bare silicon (001) surface with a 2×1 reconstruction, band of the Si-Si stretch of SiH2 bonded to Si (one mode per cell) at the reacting site after the step Si2H6(g) → Si2H5* + H* (at the two atoms of one dimer (bare Si and bare Si)), A_cell = 2.4 nm²; PBEsol (remark: the product may have lower forms); harmonic wavenumber: 400 1/cm
a-SiO2 (4.1 OH/nm²), band of the Si-O stretch of OH bonded to Si (mixed with the motion of the slab's own bonds; Si-O stretch of O bonded to Hf and Si; one mode per cell) at the reacting site before the step O-H* + (O)2HfCl2* → (O)3HfCl* + HCl (earlier: HfCl4 binds at O-H and loses Cl as HCl, then the grafted group loses Cl as HCl to another O-H), A_cell = 1.5 nm²; rev-vdW-DF2 (remark: such values missed their lab check in r2SCAN+rVV10; one small patch, and a learned potential made the glass); harmonic wavenumber: 976 1/cm
β-Si3N4 (P63/m), C on Si's site next to Mg on Si's site, charge -1, C1 symmetry, local vibrational mode: the 2nd highest of 3 found about its light atoms; RPBE at r²SCAN's lattice (remark: further local modes may be missing); harmonic wavenumber: 1208 1/cm
hydroxylated (-111) surface of monoclinic HfO2 with 2.3 terminal OH/nm² and 2.3 bridging OH/nm², band of the antisymmetric C-H stretch of CH3 bonded to Si (mixed with the antisymmetric C-H stretch of CH3 bonded to N; 5 modes per cell) at the reacting site after the step O-H* + SiMe2(NMe2)2 → O-SiMe2(NMe2)* + HNMe2, A_cell = 1.3 nm²; r²SCAN+rVV10 (remark: such values missed their lab check in r2SCAN+rVV10; the product may have lower forms); mean harmonic wavenumber weighted by IR intensity: 3085 1/cm; 0→1 transition wavenumber (Morse oscillator estimate): 2958 1/cm; harmonic frequency with H replaced by D: 2281 1/cm